Ca3CePt4 (No. 139) by r2SCAN meta-GGA => volume 21.5 Å³ per atom
Ba11Sr4CdO16 (I4/mmm), (100) surface by r2SCAN meta-GGA => surface energy 0.41 J/m²
ilmenite-type MgSnO3 (R-3) by r2SCAN meta-GGA => mean surface energy of the equilibrium shape 1.39 J/m², share of the equilibrium shape on its main form of face 29 %, flatness of the equilibrium shape 1.56, elongation of the equilibrium shape 1, sphericity of the equilibrium shape 0.92, formation energy of a 5 nm particle -2.181 eV per atom
Sm3Hg5Cd (P63/mcm), (10-10) surface by RPBE => adsorption energy of H by RPBE -0.40 eV